First-principles data

| crystal | space group | system | method | remark | result |
|---|---|---|---|---|---|
| MgPd4In3 | I4/mmm | Cd substituting for Mg, 1 in 4 | DFT-PBEsol | - | density of states within about 0.4 eV of the Fermi level 0.347 states/eV per atom |
| Al7La3Mg2 | R-3m, rhombohedral | - | DFT-HSE06 | - | density of states within about 0.4 eV of the Fermi level 0.325 states/eV per atom |
| InSc4GeC2 | P-6m2, hexagonal | neutral indium-on-scandium antisite defect (In_Sc) (site 1 of 2), supercell of 32 atoms | DFT-r2SCAN | - | density of states within about 0.4 eV of the Fermi level 0.344 states/eV per atom |
| pyrite-type palladium diselenide | - | indium-for-palladium substitution (In_Pd), 1 out of 8 | DFT-r2SCAN | - | density of states within about 0.4 eV of the Fermi level 0.532 states/eV per atom |
| A15 SnTa3 | - | - | DFT-PBEsol | - | density of states within about 0.4 eV of the Fermi level 1.022 states/eV per atom |
| SnCuPd4 | C2/m, monoclinic | neutral vacancy on the palladium sublattice (V_Pd) (next to 2 Cu, 7 Pd and 3 Sn), supercell of 36 atoms | SOGGA | - | density of states within about 0.4 eV of the Fermi level 0.492 states/eV per atom |
| Al4PtSi | P4/mmm, tetragonal | neutral vacancy on the silicon sublattice (V_Si), supercell of 24 atoms | optB88-vdW | - | density of states within about 0.4 eV of the Fermi level 0.305 states/eV per atom |
| Sc8GeAs5 | I-4, tetragonal | phosphorus-for-arsenic substitution (P_As) (site 1 of 2), 1 out of 10 | DFT (LDA) | - | density of states within about 0.4 eV of the Fermi level 0.870 states/eV per atom |
| C54 TiSi2 | Fddd | Mg substituting for Ti, 25% Mg | DFT-HSE06 | doubtful: the average over energy may be far from the value at the Fermi level itself, and can even change the other way | density of states within about 0.4 eV of the Fermi level 0.266 states/eV per atom |
| SnPt7Pd | Imm2, orthorhombic | - | DFT-r2SCAN | - | density of states within about 0.4 eV of the Fermi level 0.918 states/eV per atom; energy of mixing from Pd8Sn and Pt8Sn in the I4/mmm structure -0.902 meV/atom |
| Nb3Si2 | P4/mbm, tetragonal | sodium-for-silicon substitution (Na_Si), 1 out of 12 | r²SCAN+SOC | - | density of states within about 0.4 eV of the Fermi level 0.497 states/eV per atom |
| Sc5YS6 | C2/m, monoclinic | neutral yttrium-on-scandium antisite defect (Y_Sc) (site 2 of 3), supercell of 36 atoms | DFT-HSE06 | - | density of states within about 0.4 eV of the Fermi level 0.426 states/eV per atom |
| Ge2SiC | R3m, rhombohedral | neutral vacancy on the germanium sublattice (V_Ge) (4-fold site), supercell of 28 atoms | optB88-vdW | doubtful: the average over energy may be far from the value at the Fermi level itself, and can even change the other way | density of states within about 0.4 eV of the Fermi level 0.119 states/eV per atom |
| Ti3TaSi2Ge2 | Pmm2, orthorhombic | neutral tantalum-on-germanium antisite defect (Ta_Ge) (site 1 of 2), supercell of 32 atoms | DFT-HSE06 | - | density of states within about 0.4 eV of the Fermi level 0.453 states/eV per atom |
| CuAg3Ba4 | Pmm2, orthorhombic | neutral vacancy on the barium sublattice (V_Ba) (next to 5 Ag and 2 Cu), supercell of 32 atoms | DFT-r2SCAN | - | density of states within about 0.4 eV of the Fermi level 0.709 states/eV per atom |
| Ca2Ir4Ga3Sn | P-4m2 | neutral Ga interstitial, 30-atom cell | DFT-r2SCAN | - | density of states within about 0.4 eV of the Fermi level 0.374 states/eV per atom |
| GaCo4Mn3 | I4/mmm, tetragonal | - | GAM | - | density of states within about 0.4 eV of the Fermi level 1.122 states/eV per atom; spin polarisation near the Fermi level -25.57 %; largest spin moment on one atom 3.243 μB |
| In2PdPtBa | P4/nmm, tetragonal | - | rev-vdW-DF2 | - | density of states within about 0.4 eV of the Fermi level 0.556 states/eV per atom |
| NbTaC2 | R-3m, rhombohedral | nitrogen-for-carbon substitution (N_C) (next to 6 Ta), x_N = 25% | rev-vdW-DF2 | - | density of states within about 0.4 eV of the Fermi level 0.331 states/eV per atom |
| TiWRh3Co3 | P-4m2 | - | HISS | - | density of states within about 0.4 eV of the Fermi level 0.319 states/eV per atom |
| Ni11CoFe4 | P4/mmm, tetragonal | copper-for-iron substitution (Cu_Fe) (site 3 of 3), x_Cu = 25% | SOGGA | - | density of states within about 0.4 eV of the Fermi level 0.908 states/eV per atom; spin polarisation near the Fermi level -56.90 %; net spin moment of the cell 16.61 μB; largest spin moment on one atom 2.815 μB |
| NiNb2Si2 | Immm, orthorhombic | vanadium-for-niobium substitution, x_V = 12.5% | DFT-HSE06 | - | density of states within about 0.4 eV of the Fermi level 0.246 states/eV per atom |
| PdYAs | P4/nmm, tetragonal | phosphorus-for-arsenic substitution (P_As), 1 out of 8 | SOGGA | - | density of states within about 0.4 eV of the Fermi level 0.187 states/eV per atom |
| PdLaAs | P63/mmc, hexagonal | germanium-for-arsenic substitution (Ge_As), 1 out of 8 | DFT-PBEsol | doubtful: the average over energy may be far from the value at the Fermi level itself, and can even change the other way | density of states within about 0.4 eV of the Fermi level 0.273 states/eV per atom |